Simulation summary

| formula | space group | method | remark | formation enthalpy [eV per atom] | measured |
|---|---|---|---|---|---|
| NaCl-type lutetium monobismuthide | - | vdW-DF-cx | - | -0.77 | - |
| TaNb<sub>5</sub>O<sub>15</sub> | P1, triclinic | GGA-PBEsol | - | -2.75 | - |
| zinc-blende aluminium antimonide | - | rSCAN | doubtful: it includes the strain energy of another functional's geometry | -0.27 | formation enthalpy -12.034 kcal/mol (298 K) |
| Pt<sub>4</sub>Ni<sub>4</sub>Ge<sub>3</sub>Si<sub>5</sub> | Pm, monoclinic | optB86b-vdW | doubtful: it includes the strain energy of another functional's geometry | -0.49 | - |